First-principles data

lanthanum yttrium scandium oxide LaYSc2O6 (Cm) by GW (G₀W₀@PBE) → calculated direct band gap 4.990 eV
Hf2Zr3S10 (R-3m) by PBE → cell volume per atom 20.3 Å³ per atom